Computed values

CsCuMnCl5 (space group C2/c) / r²SCAN+U+rVV10 / magnetisation μ0M 0.22 T
Ti2IrGa (space group F-43m) / r²SCAN / magnetisation μ0M 0.39 T / spin polarization at the Fermi level 99 %